| crystal | symmetry | theory | formation energy [eV/atom] |
|---|---|---|---|
| Ti7Ni6 | R-3m | r2SCAN meta-GGA | -0.35 |